Simulation summary

r²SCAN+rVV10 predicts that TiCl₄ adsorbed on AlN(0001) with 3/4 ML F (three F per four top Al atoms) (undissociated, 1.00 molecules/nm²) (remark: not checked against measurements; the slab has an unscreened polarization field; a bond of the surface opens) has an adsorption energy (negative if bound) of -2.75 eV. RPA+rSE@PBEsol//r²SCAN+rVV10 gives SiCl4 adsorbed on a free monolayer of WSe2 (coverage 0.66 per nm², intact) (remark: not checked against measurements) an adsorption energy (negative if bound) of -0.37 eV. rev-vdW-DF2//r²SCAN+rVV10 gives HfI₄/hydroxylated anatase TiO₂(001), terminal OH density 4.7 nm⁻² (undissociated, 0.78 molecules/nm²) (remark: not checked against measurements; the real surface's reconstruction is left out) an adsorption energy (negative if bound) of -1.04 eV. vdW-DF2 predicts that HfBr₄ on clean Cu(111) (undissociated, 1.14 molecules/nm²) (remark: the same calculation in r2SCAN+rVV10 missed its lab check) has an adsorption energy (negative if bound) of -0.30 eV. r²SCAN+rVV10 gives AlMe3 adsorbed on W(110), with half a layer of O in threefold hollows (2×1) (undissociated, 0.88 molecules/nm²) (remark: not checked against measurements; counts from the monomer, though the vapour can be largely dimers; at best metastable, as a reacted form is lower in r2SCAN+rVV10) an adsorption energy (negative if bound) of -1.35 eV. RPA@PBEsol//r²SCAN+rVV10 gives adsorbed PH₃ on amorphous HfO₂ at an OH coverage of 6.7 groups per nm² (undissociated, 0.84 molecules/nm²) (remark: not checked against measurements; one small patch, and a learned potential made the glass) an adsorption energy (negative if bound) of -0.46 eV. RPBE-D3//r²SCAN+rVV10 predicts that WCl₅ adsorbed on the clean m-ZrO₂(-111) surface (undissociated, 0.75 molecules/nm²) (remark: not checked against measurements; at best metastable, as a reacted form is lower in r2SCAN+rVV10) has an adsorption energy (negative if bound) of -2.91 eV. RPBE//rev-vdW-DF2 predicts that cod adsorbed on Ir(111) (cod: 1,5-cyclooctadiene) (remark: the same calculation in rev-vdW-DF2 missed its lab check) has an adsorption energy (negative if bound) of 0.05 eV and a formation energy (against CH4(g) and H2(g)) of 9.34 eV. rev-vdW-DF2 gives O2 adsorbed on Ru(0001), with a quarter layer of O in hcp hollows (2×2) (coverage 0.99 per nm², intact) (remark: not checked against measurements; at best metastable, as a reacted form is lower in r2SCAN+rVV10) an adsorption energy (negative if bound) of -2.12 eV. rev-vdW-DF2//r²SCAN+rVV10 predicts that Ge(NMe2)4 adsorbed on hydroxylated α-Al2O3(0001), with 15.3 bridging OH per nm² (coverage 0.73 per nm², intact) (remark: not checked against measurements) has an adsorption energy (negative if bound) of -0.87 eV. r²SCAN+rVV10 predicts that atomic Cl adsorbed on bare rutile SnO2(110) (coverage 0.78 per nm²) (remark: not checked against measurements; depends on the slab's thickness) has an adsorption energy (negative if bound) of -1.72 eV and an adsorption energy (against half a free Cl2 molecule) of -0.41 eV. RPBE-D3//r²SCAN+rVV10 gives CH₄ adsorbed on amorphous SiO₂ with 2.1 OSiMe3 and 2.1 OH per nm² (undissociated, 0.69 molecules/nm²) (remark: not checked against measurements; one small patch, and a learned potential made the glass; the surface is metastable, as it has a lower form) an adsorption energy (negative if bound) of -0.23 eV. r²SCAN+rVV10//rev-vdW-DF2 gives cyclo[C(CH2)CHCHCHCH] adsorbed on Ni-terminated δ-Ni2Si(100) (axes b < a < c) (remark: the same calculation in rev-vdW-DF2 missed its lab check) an adsorption energy (negative if bound) of -3.04 eV and a formation energy (against CH4(g) and H2(g)) of 5.80 eV. RPBE-D3//r²SCAN+rVV10 gives InCl₃ adsorbed on Si(100)-(2×1) with one OH and one H per dimer, all OH on the same side of the row (undissociated, 0.85 molecules/nm²) (remark: not checked against measurements; counts from the monomer, though the vapour can be largely dimers) an adsorption energy (negative if bound) of -1.15 eV. RPBE//rev-vdW-DF2 predicts that atomic Cl adsorbed on Si-terminated C54-TiSi2(111) precovered with 7.3 Cl per nm² (1.36 nm² surface supercell) (remark: the same calculation in rev-vdW-DF2 missed its lab check on clean surfaces; the surface itself rearranges; an adsorbed state may be short-lived; the layer has a lower arrangement that the search missed; may include a further rebuilding of the surface) has an adsorption energy (negative if bound) of -2.41 eV and a change in adsorption energy from the clean surface (positive if weaker) of 0.46 eV. rev-vdW-DF2 predicts that C₆H₆ on CO-precovered Rh(111) (7.9 CO/nm²) (1.01 nm² surface supercell) (remark: this method missed its lab check on clean surfaces) has an adsorption energy (negative if bound) of -1.80 eV. rev-vdW-DF2 gives AlMeCl2 adsorbed on bare CoSi2(111), ending in a Si-Co-Si trilayer (coverage 0.91 per nm², intact) (remark: not checked against measurements; counts from the monomer, though the vapour can be largely dimers; at best metastable, as a reacted form is lower in r2SCAN+rVV10) an adsorption energy (negative if bound) of -1.45 eV. r²SCAN+rVV10//rev-vdW-DF2 predicts that SiBr₂I₂ on the Si-terminated (10-12) surface of NbSi₂ (remark: the same calculation in rev-vdW-DF2 missed its lab check) has an adsorption energy (negative if bound) of -0.74 eV and a formation energy (against HBr(g), SiH4(g), HI(g) and H2(g)) of -3.67 eV. optB88-vdW//rev-vdW-DF2 gives CH₃CHO on the (110) surface of molybdenum (remark: the same calculation in rev-vdW-DF2 missed its lab check) an adsorption energy (negative if bound) of -2.10 eV and a formation energy (against CH4(g), H2O(g) and H2(g)) of 0.39 eV. RPA+rSE@PBEsol//r²SCAN+rVV10 predicts that AlCl₃ adsorbed on H-terminated Ge(100)-(2×1) with one H per dimer atom (undissociated, 0.78 molecules/nm²) (remark: not checked against measurements; counts from the monomer, though the vapour can be largely dimers) has an adsorption energy (negative if bound) of -0.90 eV. RPBE-D3//r²SCAN+rVV10 predicts that GeH4 adsorbed on a free monolayer of MoS2, with one top S in 16 missing (coverage 0.72 per nm², intact) (remark: not checked against measurements) has an adsorption energy (negative if bound) of -0.27 eV. RPBE//rev-vdW-DF2 predicts that CH₃CH₂CH₃ on the Al-terminated (110) surface of Al₃Ta (remark: the same calculation in rev-vdW-DF2 missed its lab check) has an adsorption energy (negative if bound) of 0.12 eV and a formation energy (against CH4(g) and H2(g)) of 1.72 eV. RPBE//rev-vdW-DF2 predicts that the Si-terminated TiSi(210) slab with CH₃I adsorbed (bulk axes b < c < a) (remark: the same calculation in rev-vdW-DF2 missed its lab check) has an adsorption energy (negative if bound) of -0.32 eV and a formation energy (against CH4(g), HI(g) and H2(g)) of 0.41 eV. r²SCAN+rVV10//rev-vdW-DF2 predicts that MoOBr₂* on the Mo/N-terminated β-Mo₂N(001) surface (remark: the same calculation in rev-vdW-DF2 missed its lab check; some starts fell apart, so it may be short-lived) has an adsorption energy (negative if bound) of -5.04 eV and a formation energy (against Mo(s), HBr(g), H2O(g) and H2(g)) of -4.25 eV. optB88-vdW//rev-vdW-DF2 predicts that SiF2I2 adsorbed on Si-terminated NiSi2(111) (remark: the same calculation in rev-vdW-DF2 missed its lab check) has an adsorption energy (negative if bound) of -0.61 eV and a formation energy (against HF(g), SiH4(g), HI(g) and H2(g)) of -4.50 eV. r²SCAN+rVV10 gives tBuNH2 adsorbed on bare NiAl(110) (undissociated, 1.08 molecules/nm²) (remark: this method missed its lab check) an adsorption energy (negative if bound) of -1.22 eV. optB88-vdW//rev-vdW-DF2 predicts that CH₃CH₂CH₂CH₃ adsorbed on the Si-terminated (112) surface of tetragonal WSi₂ (remark: the same calculation in rev-vdW-DF2 missed its lab check) has an adsorption energy (negative if bound) of -0.49 eV and a formation energy (against CH4(g) and H2(g)) of 1.47 eV. r²SCAN+rVV10//rev-vdW-DF2 predicts that SiCl2I2 adsorbed on Si-terminated ZrSi2(021) (axes c < a < b) (remark: the same calculation in rev-vdW-DF2 missed its lab check) has an adsorption energy (negative if bound) of -0.62 eV and a formation energy (against HCl(g), SiH4(g), HI(g) and H2(g)) of -3.61 eV. r²SCAN+rVV10 gives NEt3 adsorbed on β-Si3N4(0001) with 6.0 F and 6.0 NH per nm² (coverage 0.67 per nm², intact) (remark: not checked against measurements) an adsorption energy (negative if bound) of -0.66 eV. vdW-DF2 predicts that Al(CH3)2Cl/Co(0001) (clean surface) (undissociated, 1.19 molecules/nm²) (remark: the same calculation in r2SCAN+rVV10 missed its lab check; partly dissociated, with a bond stretched by over 18%; counts from the monomer, though the vapour can be largely dimers; at best metastable, as a reacted form is lower in r2SCAN+rVV10) has an adsorption energy (negative if bound) of -0.74 eV. HSE06-D3//r²SCAN+rVV10 gives H₂S on the bare (0001) facet of hexagonal La₂O₃ (undissociated, 0.83 molecules/nm²) (remark: not checked against measurements; at best metastable, as a reacted form is lower in r2SCAN+rVV10) an adsorption energy (negative if bound) of -0.54 eV. RPA@PBEsol//r²SCAN+rVV10 gives NH3 adsorbed on bare wurtzite ZnO(10-10) (coverage 0.75 per nm², intact) an adsorption energy (negative if bound) of -1.28 eV.